Computed values

At the r²SCAN level, ordered Si₀.₅Sn₀.₅ (Fmmm) shows a lattice constant a of 4.170 Å, a lattice constant b of 9.961 Å and a lattice constant c of 10.98 Å. According to rVV10, ordered ZrSe₁.₅Te₀.₅ (C2/m) has a formation energy of -1.19 eV per atom. At the PBEsol level, Fe₂AlB₂ (101) (P4/mbm) (film 8.8 angstroms in thickness) shows a surface energy of 2.77 J/m². At the TM level, Ti2MoCu (Fm-3m) (remark: doubtful: it includes the strain energy of another functional's geometry) shows a formation energy of -0.09 eV per atom. At the r²SCAN level, Mg₃PdAl₃SnGe (P6̄) shows a volume of 18.7 Å³ per atom. At the HSE06 level, Nb-site Ti (site 2 of 2) in NbRh (Pmma) (1 out of 12) (remark: doubtful: the cells may differ in a second way, such as a distortion that only some of them made, so their differences needn't come from the stated change) shows a substitution energy of -1.30 eV. At the PET-OMat-S (machine-learned potential) level, ordered Cd₀.₂Hg₀.₂Zn₀.₆Te (112̄0) (R3m) (film 4.4 angstroms in thickness) shows a surface energy of 0.14 J/m². At the HISS level, a (010)-oriented surface of gadolinium pyrosilicate (Gd₂Si₂O₇) (P2₁/c) (film 11.0 angstroms in thickness) shows an ionization energy of 7.81 eV.